Sr₂HfRuO₆ in C2/m, monoclinic by PBEsol -> formation enthalpy -2.69 eV/atom
Li₂BiNbO₆ in Amm2, orthorhombic by PBE -> calculated Eg 0.32 eV
Mg₂SnSiO₆ in R3, rhombohedral by PBE+U -> hole conductivity effective mass (directional harmonic mean) 2.124 m0
Ge3C5 in P-43m by GW (G0W0@PBEsol) -> calculated lowest direct bandgap 2.280 eV